Simulation summary

PBEsol ΔSCF on r2SCAN+rVV10 geometries predicts that an N atom (in C6H17HfN2; bonded to 2 C and Hf; one of 2 alike) of the adsorbed product of the step O-Hf(NEtMe)3* + H2 → O-HfH(NEtMe)2* + HNEtMe (earlier: Hf(NEtMe)4 binds at O-H and loses NEtMe as HNEtMe) on α-cristobalite SiO2 (101) with silanol number αOH = 4.9 nm⁻² (single silanols) (coverage 0.61 × 10¹⁴ cm⁻²) (remark: not checked against measurements; the product may have lower forms) has a binding-energy offset of the N 1s photoemission line from that of N bonded to one Hf and 2 C in Hf(NMeEt)4 gas of 0.06 eV. HSE06 ΔSCF on r2SCAN+rVV10 geometries predicts that an N atom (bonded to 2 C and Zr, and to Si of the surface) of intact adsorbed Zr(NMe2)4 on NH2/NH-terminated a-Si3N4 (4.3 NH2 nm⁻², 4.3 NH nm⁻²) (coverage 0.86 × 10¹⁴ cm⁻²) (remark: not checked against measurements; one small patch, and a learned potential made the glass; the surface is metastable, as it has a lower form; partly dissociated, with a bond stretched by over 18%; a bond of the surface opens) has a core-level shift (CLS) of N 1s relative to N with 2 C and one Zr as bonded neighbours in the isolated Zr(NMe2)4 molecule of 0.68 eV.